First-principles data

Q: What does HISS give for ZrHf2S2Se4 (C2)?
A: The computed minimum vertical band gap is 2.296 eV.